{"formula": "H/Si(001)-(2×1) (fully covered apart from the reacting sites)", "case": "band of the symmetric B-H stretch of BH2 bonded to Ge and Si (one mode per cell) at the reacting site after the step BH3(g) → BH2* + H* (at the two atoms of one dimer (bare Si and bare Ge)), lateral cell size 2.4 nm²", "xc": "r²SCAN+rVV10", "remark": "not checked against measurements; this method's intensities are noisy on Si and Ge, and weak ones by twofold or more; the product may have lower forms", "infrared intensity (per cell, field normal to the surface) [km/mol]": 18}
{"formula": "(101)-oriented alpha-cristobalite SiO2 with 4.9 Q3 Si-OH surface sites per nm²", "case": "band of the symmetric C-H stretch of CH3 bonded to N (2 modes per cell) at the reacting site after the step O-H* + Mo(NtBu)2(NMe2)2 → O-Mo(NtBu)2(NMe2)* + HNMe2, lateral cell size 1.6 nm²", "xc": "r²SCAN+rVV10", "remark": "not checked against measurements; the product may have lower forms", "infrared intensity (per cell, field normal to the surface) [km/mol]": 31}